{"formula": "Cd3Hg3S2Se4", "sg": "P3m1, trigonal", "case": "neutral V_{Hg} center (site 2 of 3), 36-atom supercell", "xc": "DFT-r2SCAN", "average outward displacement of the defect's nearest neighbors [Å]": -0.237, "displacement d_max of the most displaced host atom [Å]": 0.251}
{"formula": "Ga2SeTe", "sg": "P6_3mc, hexagonal", "case": "neutral V_{Ga} center (next to 1 Ga and 3 Se), supercell size: 72 atoms, reference: pure elements", "xc": "r2SCAN+D3(BJ)", "remark": "doubtful", "formation energy E_f [eV]": 2.35}
{"formula": "Hf2MoN4Nb", "sg": "P-6m2, hexagonal", "case": "neutral V_{Mo} center, supercell size: 32 atoms, reference: pure elements", "xc": "DFT-PBEsol", "formation energy E_f [eV]": 0.47}
{"formula": "Ge2SSe", "sg": "Pmc2_1, orthorhombic", "case": "isolated sheet, 2 ML", "xc": "rev-vdW-DF2", "remark": "doubtful", "electron affinity (EA) [eV]": 3.63}
{"formula": "MoS2Se2W", "sg": "Cm, monoclinic", "case": "isolated sheet, 2 ML", "xc": "PET-OMat-S+D3(BJ) (machine-learned potential)", "cleaving energy [J m-2]": 0.55}
{"formula": "(11-20)-oriented CuPt-ordered AsIn2P surface", "case": "4.2 Å slab", "xc": "DFT-HSE06", "theoretical smallest valence-to-conduction band gap at the same k-point [eV]": 2.418}
{"formula": "(11-20)-oriented ClSbSn2 surface", "sg": "R-3m, rhombohedral", "case": "4.5 Å slab", "xc": "DFT-HSE06", "theoretical VBM–CBM gap [eV]": 0.95}
{"formula": "MoSiO4", "sg": "Cmmm", "case": "(100) surface, 9.5 Å film", "xc": "DFT-PBE", "E_vac − E_F [eV]": 6.18}
{"formula": "InTe", "case": "sheet", "xc": "DFT-PBEsol", "electron affinity (EA) [eV]": 3.71}
{"formula": "TlBiS2 (thallium bismuth disulfide)", "sg": "R-3m, rhombohedral", "case": "+1.5% biaxial strain in the (0001) plane", "xc": "DFT-PBE", "theoretical widest gap in the density of states around E_F [eV]": 0.439, "theoretical HOMO-LUMO gap [eV]": 0.439, "measured": "unstrained TlBiS2 (R-3m): band gap 0.4 eV"}
{"formula": "(11-20)-oriented Al5N2P3 surface", "sg": "R3m, rhombohedral", "case": "7.2 Å slab", "xc": "DFT-PBEsol", "ionization potential [eV]": 5.31}
{"formula": "GeHfN8Si4", "sg": "P1, triclinic", "xc": "DFT-PBE", "remark": "doubtful: it includes the strain energy of another functional's geometry", "formation energy from the elements [eV atom⁻¹]": -0.94}
{"formula": "As2LaNi2", "sg": "Cmme, orthorhombic", "case": "Co_{Ni} center (4-fold site), 1/12 substitution", "xc": "DFT-PBEsol", "ΔE_sub [eV]": 0.39}
{"formula": "BaO9Sn3Sr2", "sg": "P-3m1, trigonal", "xc": "DFT-PBE", "remark": "doubtful", "hole conductivity effective mass (directional harmonic mean) [m0]": 1.035}
{"formula": "In4GaP4As", "sg": "Cm", "case": "(010) surface, 8.2 Å film", "xc": "SCAN", "remark": "doubtful: it includes the strain energy of another functional's geometry", "surface energy γ [J m-2]": 0.69}
{"formula": "(110)-oriented GePb surface", "sg": "F-43m, cubic", "case": "11.4 Å slab", "xc": "DFT-PBE", "surface energy γ [J m-2]": 0.49}
{"formula": "hexagonal molybdenum(IV) telluride", "case": "isolated sheet, 1L nanosheet", "xc": "DFT (LDA)", "formation energy from the elements [eV atom⁻¹]": -0.26}
{"formula": "(100)-oriented Ca4OP2 surface", "sg": "I4/mmm, tetragonal", "case": "4.5 Å slab", "xc": "PBE+D3(BJ)", "ionization potential [eV]": 3.10}
{"formula": "(10-10)-oriented Al2N3Sc surface", "sg": "P-3m1, trigonal", "case": "9.1 Å slab", "xc": "DFT-PBE", "mean nearest-neighbour distance [Å]": 1.974, "z_max − z_min of the slab's atomic positions [Å]": 7.503, "closest atom–atom distance [Å]": 1.918}
{"formula": "(010)-oriented GeSiTi surface", "sg": "C2/c, monoclinic", "case": "8.3 Å slab", "xc": "RPBE", "E_vac − E_F [eV]": 4.31}
{"formula": "O4PtRh", "sg": "Cmmm, orthorhombic", "xc": "DFT-PBEsol", "cell length a [Å]": 6.343, "unit cell dimension b [Å]": 6.386, "c [Å]": 3.128}
{"formula": "(010)-oriented NiScSi surface", "sg": "Pnma, orthorhombic", "case": "8.0 Å slab", "xc": "DFT-PBE", "mean nearest-neighbour distance [Å]": 2.441, "z_max − z_min of the slab's atomic positions [Å]": 6.194, "closest atom–atom distance [Å]": 2.300}
{"formula": "GeMgO5Sn", "sg": "Amm2, orthorhombic", "xc": "rigid-ion Morse (force field)", "volume per atom [A^3/atom]": 11.8}
{"formula": "Cs2Rb3KBr6", "sg": "Cmmm", "xc": "DFT-r2SCAN", "incompressibility [GPa]": 17}